Computed values

Compound	Method	Binding energy Eb [meV/Å^2]	Vertical distance between the layers [Å]	Potential step due to the interface dipole [eV]
MgI2 on PtSTe	r2SCAN+rVV10	10.8	3.92	-0.115
monolayer HfS3 stacked on monolayer ZrSe3	r2SCAN+rVV10	16.1	3.49	5e-05
monolayer SnSe stacked on monolayer GaSe	r2SCAN+rVV10	16.7	3.42	0.0623
monolayer PtSSe stacked on monolayer MoSe2	r2SCAN+rVV10	16.1	3.52	0.0438